First-principles data

Task: estimate the rev-vdW-DF2//r2SCAN+rVV10 result for the reaction Al* + HfCl4(g) → [1 Hf in Al's place, with 1 Cl adsorbed]* + AlCl3(g) at a top Al atom (originally bonded to 3 O) on clean α-Al2O3(0001) surface (cell area 1.37 nm²) (remark: not checked against measurements).
Answer: reaction energy of the conversion -0.43 eV

Task: estimate the HSE06-D3(BJ)//r2SCAN+rVV10 result for the reaction Sn* + 2 Ga(CH3)3(g) → [2 Ga in Sn's place, with 2 CH3 adsorbed]* + Sn(CH3)4(g) at a top Sn atom (originally bonded to 5 O) on (110) face of rutile SnO2 without adsorbates (cell area 1.29 nm²) (remark: not checked against measurements; a state may be metastable; sensitive to the slab's thickness).
Answer: reaction energy of the conversion -4.16 eV

Task: estimate the HSE06-D3(BJ)//r2SCAN+rVV10 result for the reaction Hf* + TiF4(g) → [1 Ti in Hf's place]* + HfF4(g) at a top Hf atom (originally bonded to 5 O) on clean a-HfO2 (cell area 1.19 nm²) (remark: not checked against measurements; one patch of a glass that a learned potential made).
Answer: reaction energy of the conversion 0.50 eV

Q: What does r2SCAN+rVV10 give for the reaction In* + Ga(CH3)3(g) → [1 Ga in In's place]* + In(CH3)3(g) at a top In atom (originally bonded to 5 O) on bare (111) facet of bixbyite-structured In2O3 (cell area 1.78 nm²) (remark: not checked against measurements)?
A: The reaction energy of the conversion is 0.69 eV.

Task: estimate the RPBE//r2SCAN+rVV10 result for the reaction Ca* + Al(CH3)3(g) → [1 Al in Ca's place, with 1 CH3 adsorbed]* + Ca(CH3)2(g) at a top Ca atom (originally bonded to 5 O) on adsorbate-free CaO(100) (cell area 1.37 nm²) (remark: not checked against measurements).
Answer: reaction energy of the conversion 2.69 eV

Q: What does r2SCAN+rVV10 give for the reaction Ni* + WCl6(g) → [1 W in Ni's place, with 4 Cl adsorbed]* + NiCl2(g) at a top Ni atom (originally bonded to 5 O) on adsorbate-free NiO(100) (cell area 1.38 nm²) (remark: not checked against measurements; another spin state is close in energy)?
A: The reaction energy of the conversion is -2.39 eV.

Q: What does RPBE//r2SCAN+rVV10 give for the reaction Zn* + TiF4(g) → [1 Ti in Zn's place, with 2 F adsorbed]* + ZnF2(g) at a top Zn atom (originally bonded to 3 O) on pristine wurtzite ZnO(10-10) (cell area 1.34 nm²) (remark: not checked against measurements)?
A: The reaction energy of the conversion is 0.26 eV.

Q: What does rev-vdW-DF2//r2SCAN+rVV10 give for the reaction Cr* + BCl3(g) → [1 B in Cr's place]* + CrCl3(g) at a top Cr atom (originally bonded to 5 O) on adsorbate-free Cr2O3(01-12) (cell area 1.32 nm²) (remark: not checked against measurements)?
A: The reaction energy of the conversion is 1.02 eV.

Q: What does ωB97M-V//r2SCAN+rVV10 give for the reaction Ti* + 2 BF3(g) → [2 B in Ti's place, with 2 F adsorbed]* + TiF4(g) at a top Ti atom (originally bonded to 5 O) on bare anatase TiO2(101) (cell area 1.55 nm²) (remark: not checked against measurements)?
A: The reaction energy of the conversion is -0.39 eV.

Task: estimate the HSE06-D3(BJ)//r2SCAN+rVV10 result for the reaction Cu* + SiCl4(g) → [1 Si in Cu's place, with 3 Cl adsorbed]* + CuCl(g) at a top Cu atom (originally bonded to 1 O) on adsorbate-free Cu2O(111) (cell area 1.24 nm²) (remark: not checked against measurements).
Answer: reaction energy of the conversion -3.84 eV

Q: What does RPBE//r2SCAN+rVV10 give for the reaction Mg* + GeCl4(g) → [1 Ge in Mg's place, with 2 Cl adsorbed]* + MgCl2(g) at a top Mg atom (originally bonded to 5 O) on bare MgO(100) (1.41 nm² cell) (remark: not checked against measurements)?
A: The reaction energy of the conversion is 0.86 eV.

Task: estimate the RPBE//r2SCAN+rVV10 result for the reaction Ga* + TaCl5(g) → [1 Ta in Ga's place, with 2 Cl adsorbed]* + GaCl3(g) at a top Ga atom (originally bonded to 3 O) on unmodified β-Ga2O3(010) surface (cell area 1.37 nm²) (remark: not checked against measurements; the surface is metastable, as it has a lower form).
Answer: reaction energy of the conversion -3.98 eV

Q: What does RPBE//r2SCAN+rVV10 give for the reaction La* + SiCl4(g) → [1 Si in La's place, with 1 Cl adsorbed]* + LaCl3(g) at a top La atom (originally bonded to 6 O) on bare hexagonal La2O3(0001) (1.20 nm² cell) (remark: not checked against measurements)?
A: The reaction energy of the conversion is -1.40 eV.

Q: What does r2SCAN+rVV10 give for the reaction Cu* + Al(CH3)3(g) → [1 Al in Cu's place, with 1 CH3 adsorbed]* + Cu(CH3)2(g) at a top Cu atom (originally bonded to 3 O) on adsorbate-free CuO(111) (cell area 1.39 nm²) (remark: not checked against measurements; a state may be metastable; electrons also move or pair; r2SCAN+rVV10 distorts this crystal's cell)?
A: The reaction energy of the conversion is -1.25 eV.